According to r2SCAN+rVV10, vacancy-compensated Mg-doped Pca2₁ Hf0.5Zr0.5O2, Mg on 6.25% of cation sites and vacancies on 3.12% of O sites (fully relaxed (zero stress), one Hf15Zr15Mg2O62 SQS realization, single ferroelectric domain, Voigt axes 1 ∥ long lattice vector and 3 ∥ P counted from fluorite) (remark: not checked against measurements) has a C44 of 76 GPa, a C55 of 78 GPa and a C66 of 104 GPa.
At the r2SCAN+rVV10 level, vacancy-compensated Sr-doped Pca2₁ HfO2, Sr on 3.12% of cation sites and vacancies on 1.56% of O sites ((111) thin film under -1% epitaxial strain, equal biaxial, one Hf31SrO63 SQS supercell, single-domain, Cartesian 1 along the longest lattice vector of the polar cell, 3 along +P with fluorite as the zero of polarization) (remark: not checked against measurements) shows a C44 of 97 GPa, a C55 of 96 GPa and a C66 of 132 GPa.
According to GGA-PBEsol, polar orthorhombic (Pca21) HfO2 with N on 9.38% of the anion sites and compensating vacancies on 4.69% of the O sites (stress-free, Hf32O55N6 cell, single domain, axis 1 the long one and 3 along the polarization as counted from fluorite) (remark: not checked against measurements) has a C44 of 74 GPa, a C55 of 71 GPa and a C66 of 100 GPa.
According to GGA-PBEsol, Pca2₁ ZrO2 (monodomain (001) film at a biaxial strain of +1%, Voigt axes set with 1 on the long axis and 3 on the polarization vector counted from the fluorite structure) (remark: not checked against measurements) has a C44 of 80 GPa, a C55 of 78 GPa and a C66 of 111 GPa.
At the r²SCAN level, polar orthorhombic (Pca21) HfO2 with Nd on 6.25% of the cation sites and compensating vacancies on 1.56% of the O sites (stress-free, one quasi-random Hf30Nd2O63 cell, single domain, axis 1 the long one and 3 along the polarization as counted from fluorite) (remark: not checked against measurements) shows a C44 of 90 GPa, a C55 of 79 GPa and a C66 of 117 GPa.
At the GGA-PBEsol level, polar orthorhombic Hf0.5Zr0.5O2 with Te substituting for 12.5% of the cations (fully relaxed (zero stress), one Hf14Zr14Te4O64 SQS realization, single ferroelectric domain, Voigt axes 1 ∥ long lattice vector and 3 ∥ P counted from fluorite) (remark: not checked against measurements) shows a C44 of 86 GPa, a C55 of 88 GPa and a C66 of 110 GPa.
According to r2SCAN+rVV10, orthorhombic Pca2_1 ZrO2 with Y and Ti on 6.25% and 3.12% of the cation sites and compensating V_O on 1.56% of the O sites (fully relaxed (zero stress), one Zr29Y2TiO63 SQS realization, single ferroelectric domain, Voigt axes 1 ∥ long lattice vector and 3 ∥ P counted from fluorite) (remark: not checked against measurements) has a C44 of 78 GPa, a C55 of 75 GPa and a C66 of 111 GPa.
At the r²SCAN level, vacancy-compensated Sr-doped Pca2₁ ZrO2, Sr on 3.12% of cation sites and vacancies on 1.56% of O sites ((111) thin film under -3% epitaxial strain, equal biaxial, one Zr31SrO63 SQS supercell, single-domain, Cartesian 1 along the longest lattice vector of the polar cell, 3 along +P with fluorite as the zero of polarization) (remark: not checked against measurements) shows a C44 of 85 GPa, a C55 of 84 GPa and a C66 of 117 GPa.
According to r2SCAN+rVV10, polar orthorhombic Hf0.5Zr0.5O2 with Ti substituting for 6.25% of the cations ((001) thin film under -1% epitaxial strain, equal biaxial, one Hf15Zr15Ti2O64 SQS supercell, single-domain, Cartesian 1 along the longest lattice vector of the polar cell, 3 along +P with fluorite as the zero of polarization) (remark: not checked against measurements) has a C44 of 93 GPa, a C55 of 96 GPa and a C66 of 141 GPa.
According to GGA-PBEsol, vacancy-compensated Mg-doped Pca2₁ HfO2, Mg on 3.12% of cation sites and vacancies on 1.56% of O sites ((111) thin film under +3% epitaxial strain, equal biaxial, one Hf31MgO63 SQS supercell, single-domain, Cartesian 1 along the longest lattice vector of the polar cell, 3 along +P with fluorite as the zero of polarization) (remark: not checked against measurements) has a C44 of 66 GPa, a C55 of 37 GPa and a C66 of 84 GPa.
According to r2SCAN+rVV10, polar o-HfO2 co-doped on the cation sublattice with Lu (12.5%) and Ta (12.5%) (fully relaxed (zero stress), one Hf24Lu4Ta4O64 SQS realization, single ferroelectric domain, Voigt axes 1 ∥ long lattice vector and 3 ∥ P counted from fluorite) (remark: not checked against measurements) has a C44 of 95 GPa, a C55 of 94 GPa and a C66 of 136 GPa.
According to GGA-PBEsol, vacancy-compensated Sc-doped Pca2₁ Hf0.5Zr0.5O2, Sc on 6.25% of cation sites and vacancies on 1.56% of O sites ((001) thin film under +1% epitaxial strain, equal biaxial, one Hf15Zr15Sc2O63 SQS supercell, single-domain, Cartesian 1 along the longest lattice vector of the polar cell, 3 along +P with fluorite as the zero of polarization) (remark: not checked against measurements) has a C44 of 78 GPa, a C55 of 74 GPa and a C66 of 106 GPa.